Computed values

formula; system; method; remark; total reaction energy per atom removed [eV]
fluorinated α-Al2O3(0001), with 15.3 F per nm²; reaction Al* + 3 F* + 2 NH3(g) → Al vacancy + AlF3(NH3)2(g) at a top Al atom (originally bonded to 3 O and 3 F), 1.37 nm² cell; HSE06-D3(BJ)//r2SCAN+rVV10; not checked against measurements; 1.89